First-principles data

crystal; space group; method; result; observed
NiIn3; P4/nmm; r²SCAN; "ρ_calc 7.75 g/cc; energy relative to competing phases 22 meV/atom; energy of cohesion 3.09 eV per atom; density of states at the Fermi level 0.46 per eV per atom"; -
Al4CO4 (aluminum tetraoxycarbide); Cmc21; r²SCAN+rVV10; "ρ_calc 2.76 g/cc; energy relative to competing phases 27 meV/atom; energy of cohesion 6.32 eV per atom"; -
Ba16Sr7PtU8O48; P-1; HSE; "ρ_calc 6.88 g/cc; energy relative to competing phases 24 meV/atom"; -
Y23CuAl8O48; P1; r²SCAN; "ρ_calc 4.95 g/cc; energy relative to competing phases 31 meV/atom; energy of cohesion 6.92 eV per atom"; -
LaGa6; C2/m; r²SCAN; "ρ_calc 6.47 g/cc; energy relative to competing phases -20 meV/atom; energy of cohesion 3.41 eV per atom; density of states at the Fermi level 0.17 per eV per atom"; -
AlB; Cmcm; r²SCAN; "ρ_calc 3.17 g/cc; energy relative to competing phases 189 meV/atom; energy of cohesion 4.75 eV per atom; density of states at the Fermi level 0.28 per eV per atom"; -
Sr3Sc2Si3O12; Ia-3d; r²SCAN; "ρ_calc 4.23 g/cc; energy relative to competing phases 4 meV/atom; energy of cohesion 6.47 eV per atom"; -
TaW2Co2NiB3; Amm2; r²SCAN; "ρ_calc 13.41 g/cc; energy relative to competing phases 88 meV/atom; energy of cohesion 6.67 eV per atom; density of states at the Fermi level 0.60 per eV per atom"; -
C15 LaPt2; Fd-3m; r²SCAN; "ρ_calc 14.68 g/cc; energy relative to competing phases 10 meV/atom; energy of cohesion 6.25 eV per atom; density of states at the Fermi level 0.30 per eV per atom"; -
La4Ni3Au; Pmm2; r²SCAN; "ρ_calc 8.02 g/cc; energy relative to competing phases 22 meV/atom; energy of cohesion 4.54 eV per atom; density of states at the Fermi level 0.80 per eV per atom"; -
Pd3Se; Cmcm; GGA-PBEsol; "ρ_calc 10.41 g/cc; energy relative to competing phases 27 meV/atom; density of states at the Fermi level 0.31 per eV per atom"; -
Hf2N2Te; Immm; r²SCAN; "ρ_calc 8.89 g/cc; energy relative to competing phases 33 meV/atom; energy of cohesion 6.53 eV per atom"; -
BeTe; F-43m; r²SCAN+rVV10; "ρ_calc 5.06 g/cc; energy relative to competing phases -461 meV/atom; energy of cohesion 3.66 eV per atom"; density = 5.09 g/cm³ (zincblende, calculated (X-ray) density), cohesive energy = 661 kJ/mol (heats of formation)
AcPtPb; P-62m; r²SCAN; "ρ_calc 12.98 g/cc; energy relative to competing phases -42 meV/atom; energy of cohesion 4.97 eV per atom; density of states at the Fermi level 0.37 per eV per atom"; -
AsTe2; C2/m; r²SCAN+rVV10; "ρ_calc 5.83 g/cc; energy relative to competing phases 32 meV/atom; energy of cohesion 2.65 eV per atom; density of states at the Fermi level 0.14 per eV per atom"; -
ZnSn2Se5; P-1; r²SCAN+rVV10; "ρ_calc 5.77 g/cc; energy relative to competing phases 57 meV/atom; energy of cohesion 3.25 eV per atom"; -
Pd (palladium); P-62m; GGA-PBEsol; "ρ_calc 11.89 g/cc; energy relative to competing phases 50 meV/atom; density of states at the Fermi level 2.33 per eV per atom"; Pd (cubic, Fm-3m): density = 12 g/cm³ (293 K)
Zr3GaC2Bi; P3m1; r²SCAN; "ρ_calc 7.70 g/cc; energy of cohesion 6.06 eV per atom; density of states at the Fermi level 0.262 per eV per atom"; -
TiNi6Pt4ZnAl8; P-6m2; r²SCAN; "ρ_calc 9.09 g/cc; energy relative to competing phases 93 meV/atom; energy of cohesion 4.99 eV per atom; density of states at the Fermi level 0.54 per eV per atom"; -
ThCu4Cd; F-43m; r²SCAN; "ρ_calc 10.24 g/cc; energy relative to competing phases 4 meV/atom; energy of cohesion 3.93 eV per atom; density of states at the Fermi level 0.09 per eV per atom"; -
Cs2CuNbTe4; Fddd; r²SCAN+rVV10; "ρ_calc 5.00 g/cc; energy relative to competing phases 5 meV/atom; energy of cohesion 3.63 eV per atom"; -
Ga4SbP3; P63mc; r²SCAN+rVV10; "ρ_calc 4.67 g/cc; energy relative to competing phases 53 meV/atom; energy of cohesion 3.58 eV per atom"; -
MnTi2O6; Pbcn; r²SCAN+U; "ρ_calc 4.60 g/cc; energy relative to competing phases 22 meV/atom"; -
Ni7Si; P4/mmm; r²SCAN; "ρ_calc 8.69 g/cc; energy relative to competing phases 17 meV/atom; energy of cohesion 4.86 eV per atom; density of states at the Fermi level 0.87 per eV per atom"; -
white P; P-1; r²SCAN+rVV10; "ρ_calc 1.98 g/cc; energy relative to competing phases 173 meV/atom; energy of cohesion 3.39 eV per atom"; "density = 1.88 g/cm³ (white, β); P (phase not stated): cohesive energy = 315 kJ/mol (atomisation enthalpy)"
Na2Sr3NdCuZn4Si5; P63mc; r²SCAN+rVV10; "ρ_calc 4.31 g/cc; energy relative to competing phases 41 meV/atom; density of states at the Fermi level 0.23 per eV per atom"; -
Rb2NiAs2; Cmcm; r²SCAN; "ρ_calc 4.34 g/cc; energy relative to competing phases -27 meV/atom; energy of cohesion 2.90 eV per atom"; -
ScGaTe3; Pnma; r²SCAN; "ρ_calc 5.07 g/cc; energy relative to competing phases -14 meV/atom; energy of cohesion 3.67 eV per atom"; -
SrSnSe2; P4/nmm; optB86b-vdW; ρ_calc 5.22 g/cc; -
Ga7Se10; R32; r²SCAN+rVV10; "ρ_calc 4.98 g/cc; energy relative to competing phases 3 meV/atom; energy of cohesion 3.53 eV per atom"; -
Zr21Si6C6N22; P-3m1; r²SCAN; "ρ_calc 6.36 g/cc; energy relative to competing phases 40 meV/atom; energy of cohesion 6.99 eV per atom; density of states at the Fermi level 0.08 per eV per atom"; -
Tl4HfSe4; P-1; r²SCAN+rVV10; "ρ_calc 8.44 g/cc; energy relative to competing phases -15 meV/atom; energy of cohesion 3.83 eV per atom"; -